Sr3SnSe4 [I4132] by HSE06 hybrid DFT → calculated smallest direct band-gap energy Eg,dir 2.91 eV
YMgSi4N7 [P63] by DFT (PBEsol) → calculated smallest direct band-gap energy Eg,dir 3.65 eV
WO2Br2 [Pmc21] by HSE06 hybrid DFT → calculated smallest direct band-gap energy Eg,dir 2.13 eV
Au2WTe4 [I-42m] by HSE06 hybrid DFT → calculated smallest direct band-gap energy Eg,dir 0.92 eV
K2H2TeO5 [P-1] by HSE06 hybrid DFT → calculated smallest direct band-gap energy Eg,dir 4.69 eV
LuNiAs [F-43m] by r2SCAN meta-GGA → calculated smallest direct band-gap energy Eg,dir 1.09 eV
BaCN2 [Pnnm] by HSE06 hybrid DFT → calculated smallest direct band-gap energy Eg,dir 5.24 eV
Ca2BeF6 [C2/c] by HSE06 hybrid DFT → calculated smallest direct band-gap energy Eg,dir 10.07 eV